[v2-sregTM] CuGa2Te4, (101)-oriented slab, slab thickness of about 10 Å, indexed in the ordered cell, Te atoms nearest the surface replaced with Se: work function φ = 5.46 eV
[optB88-vdW] BaRh4Sn6 (I-42m), (001) face, film thickness 9.6 Å: work function φ = 4.35 eV
[HSE06] ordered NiGe0.25Si0.75 (Pmn21), (100) face, film thickness 8.3 Å: work function φ = 4.82 eV
[HSE06] Ti2Al5 (C2/m), (100) surface, 5.7 Å film: work function φ = 3.43 eV
[r2SCAN] Ti2PdN (P63/mmc), (11-20) surface, 5.9 Å film: work function φ = 3.43 eV
[LDA] hP6-tungsten diboride, (10-10) face, film thickness 7.6 Å: work function φ = 4.67 eV
[WC] Fe3CoNi6 (P21/m), (010) face, film thickness 6.0 Å: work function φ = 4.78 eV
[mBEEF] MgCu2Zn4 (R-3m), (0001) face, film thickness 18.5 Å: work function φ = 3.95 eV
[r2SCAN] BaMgGa3, (100) film, about 14 Å thick: work function φ = 3.42 eV
[r2SCAN] Ru4RhPt3 (P4mm), (110) face, film thickness 7.6 Å: work function φ = 5.26 eV
[EV93] LaYAgZn (P4mm), (110) surface, 7.7 Å film: work function φ = 2.76 eV
[HSE06] CaPt2 (P63/mmc), (10-10) face, film thickness 9.3 Å: work function φ = 3.21 eV
[optPBE-vdW] SrPdSi3 (I4mm), (100) face, film thickness 6.4 Å: work function φ = 3.97 eV
[HSE06] Sr2Pt2InSn3 (Cm), (010) face, film thickness 6.6 Å: work function φ = 3.72 eV
[PBEsol] YPt2Ga, (10-10)-oriented slab, slab thickness of about 11 Å, indexed in the ordered cell, Pt atoms nearest the surface replaced with Pd: work function φ = 3.56 eV
[r²SCAN+rVV10] CaCo2SiP (I4mm), (100) face, film thickness 5.7 Å: work function φ = 3.94 eV